Simulation summary

## cubic double perovskite NbYBa2O6
DFT-r2SCAN results
density-of-states mass of the electrons: 5.35 mₑ
electron mass in the lightest direction: 0.78 mₑ
electron mass in the heaviest direction: 0.78 mₑ
electrons' distance to the next band at their edge: 0.00 eV
density-of-states mass of the holes: 7.18 mₑ
hole mass in the lightest direction: 2.19 mₑ

## HfSn2S6 (space group P-3m1)
r2SCAN+rVV10 results
density-of-states mass of the electrons: 1.82 mₑ
electron mass in the lightest direction: 0.40 mₑ
electron mass in the heaviest direction: 6.52 mₑ
electrons' distance to the next band at their edge: 0.26 eV
density-of-states mass of the holes: 4.26 mₑ
hole mass in the lightest direction: 0.65 mₑ

## SrGeO3 (space group Pm-3m)
DFT-r2SCAN results
density-of-states mass of the electrons: 0.18 mₑ
electron mass in the lightest direction: 0.19 mₑ
electron mass in the heaviest direction: 0.19 mₑ
electrons' distance to the next band at their edge: 5.00 eV
density-of-states mass of the holes: 4.75 mₑ
hole mass in the lightest direction: 1.72 mₑ

## BaSe3 (space group P-421m, no. 113)
r2SCAN+rVV10 results
density-of-states mass of the electrons: 0.85 mₑ
electron mass in the lightest direction: 0.48 mₑ
electron mass in the heaviest direction: 0.90 mₑ
electrons' distance to the next band at their edge: 0.34 eV
density-of-states mass of the holes: 3.24 mₑ
hole mass in the lightest direction: 1.89 mₑ

## AuCrSe4 (space group P2/m)
DFT-r2SCAN results
density-of-states mass of the electrons: 2.23 mₑ
electron mass in the lightest direction: 0.45 mₑ
electron mass in the heaviest direction: 3.11 mₑ
electrons' distance to the next band at their edge: 0.59 eV
density-of-states mass of the holes: 0.54 mₑ
hole mass in the lightest direction: 0.37 mₑ

## BaSnTe2 (space group R-3m)
r2SCAN+rVV10 results
density-of-states mass of the electrons: 0.36 mₑ
electron mass in the lightest direction: 0.21 mₑ
electron mass in the heaviest direction: 1.42 mₑ
electrons' distance to the next band at their edge: 0.43 eV
density-of-states mass of the holes: 0.80 mₑ
hole mass in the lightest direction: 0.49 mₑ

## TlMn2AsSe (space group I4mm, no. 107)
DFT-r2SCAN results
density-of-states mass of the electrons: 3.54 mₑ
electron mass in the lightest direction: 1.55 mₑ
electron mass in the heaviest direction: 2.15 mₑ
electrons' distance to the next band at their edge: 0.53 eV
density-of-states mass of the holes: 2.25 mₑ
hole mass in the lightest direction: 0.85 mₑ

## AlAgO2 (space group P63/mmc, no. 194)
DFT-r2SCAN results
density-of-states mass of the electrons: 0.65 mₑ
electron mass in the lightest direction: 0.27 mₑ
electron mass in the heaviest direction: 1.062 mₑ
electrons' distance to the next band at their edge: 1.69 eV
density-of-states mass of the holes: 17.366 mₑ
hole mass in the lightest direction: 2.596 mₑ

## MnCr2Se4 (space group C2/m)
DFT-r2SCAN results
density-of-states mass of the electrons: 0.66 mₑ
electron mass in the lightest direction: 0.38 mₑ
electron mass in the heaviest direction: 0.95 mₑ
electrons' distance to the next band at their edge: 0.78 eV
density-of-states mass of the holes: 1.18 mₑ
hole mass in the lightest direction: 0.53 mₑ

## CrCl2 (space group Pnnm)
r2SCAN+rVV10 results
density-of-states mass of the electrons: 15.62 mₑ
electron mass in the lightest direction: 1.37 mₑ
electrons' distance to the next band at their edge: 0.04 eV
density-of-states mass of the holes: 12.93 mₑ
hole mass in the lightest direction: 6.79 mₑ
hole mass in the heaviest direction: 18.86 mₑ

## BiAgTe2 (space group R-3m, no. 166)
DFT-r2SCAN results
density-of-states mass of the electrons: 0.777 mₑ
electron mass in the lightest direction: 0.15 mₑ
electron mass in the heaviest direction: 0.18 mₑ
electrons' distance to the next band at their edge: 3.10 eV
density-of-states mass of the holes: 1.472 mₑ
hole mass in the lightest direction: 0.216 mₑ

## Al2Ga4O9 (space group C2/m, no. 12)
DFT-r2SCAN results
density-of-states mass of the electrons: 0.34 mₑ
electron mass in the lightest direction: 0.32 mₑ
electron mass in the heaviest direction: 0.38 mₑ
electrons' distance to the next band at their edge: 1.32 eV
density-of-states mass of the holes: 5.81 mₑ
hole mass in the lightest direction: 3.22 mₑ